{"formula": "NaAlS2", "sg": "P-3m1", "xc": "LDA", "calculated band gap [eV]": 2.59}
{"formula": "hexagonal SiO₂", "sg": "#182", "experiment": "SiO2 (amorphous): refractive index = 1.458 (fibre core)", "xc": "mBJ", "onset of strong absorption (10 per μm) [eV]": 10.82, "reflectance at 589 nm [%]": 2.145, "refractive index at 589 nm": 1.343, "extinction coefficient at 589 nm": 0.000, "refractive index at 193 nm": 1.394, "extinction coefficient at 193 nm": 0.000}
{"formula": "trigonal ZrSi₅Ge₆", "sg": "#156", "xc": "PBEsol", "density of states within about 0.4 eV of the Fermi level [states/eV per atom]": 0.294}
{"formula": "FeMnNi3", "sg": "Imm2", "xc": "PET-OMat-S (machine-learned potential)", "bulk modulus [GPa]": 143}
{"formula": "orthorhombic NiPtCuAl₃", "sg": "#25", "xc": "PET-OMat-S (machine-learned potential)", "energy of formation [eV per atom]": -0.29}
{"formula": "ZrCrSi4C6", "sg": "Pmm2", "case": "-3% uniaxial strain along [001], other dimensions held", "xc": "r²SCAN", "mean distance to the nearest neighbour [Å]": 1.904, "shortest distance from Cr to its first shell of neighbours [Å]": 1.888, "longest distance from Cr to its first shell of neighbours [Å]": 1.943}
{"formula": "tetragonal Rh₃Zn₂In", "sg": "#123", "xc": "HSE06", "volume [Å³ per atom]": 14.4}
{"formula": "orthorhombic NbAg₂", "sg": "#71", "case": "cell parameters taken from NbPt₂", "xc": "LDA+SOC", "density of states within about 0.2 eV of the Fermi level [states/eV per atom]": 0.716, "mean Fermi velocity [10⁵ m/s]": 3.697}
{"formula": "LaCu2O4", "sg": "I41/a", "xc": "PBEsol", "density [g/cm³]": 6.621, "mean distance to the nearest neighbour [Å]": 1.966, "lattice constant a [Å]": 5.840, "lattice constant c [Å]": 9.707, "mean distance from the La site to its 8 nearest neighbours [Å]": 2.499}
{"formula": "cubic NbSn", "sg": "#198", "xc": "r²SCAN", "energy of formation [eV per atom]": -0.11}
{"formula": "Cr5Fe", "sg": "Cmmm", "xc": "r²SCAN", "remark": "doubtful", "elastic Debye temperature [K]": 573.6}
{"formula": "K2NiF4-type Sr₂HfO₄", "xc": "BLYP", "volume [Å³ per atom]": 16.0}